We ran DFT-PBEsol on Al₅P₃O₃ (space group #25) and found that its hole effective mass mh* harmonically averaged over directions is 0.394 mₑ, its arithmetic mean of the Voigt and Reuss shear moduli is 35.41 GPa, its VRH Young's modulus is 92.89 GPa, its Voigt-Reuss-Hill Poisson ratio ν_VRH is 0.311 and its longitudinal sound velocity vl (polycrystalline) is 7.445 km/s.